cubic La2ThSi3O11 in Pn-3, cubic, along: 1 0 0 by r2SCAN => ideal tensile strength along ⟨100⟩ 14.1 GPa, tensile strain at maximum stress 28 %
W3Mo3Co4Be2C2 in F-43m, along: 1 0 0 by r2SCAN => ideal tensile strength along ⟨100⟩ 34.9 GPa, tensile strain at maximum stress 12 %
cubic Fe-Rh-Ir compound Fe4Rh3Ir9 in Pm-3m, cubic, along: 1 0 0 by r2SCAN => ideal tensile strength along ⟨100⟩ 39.1 GPa, tensile strain at maximum stress 20 %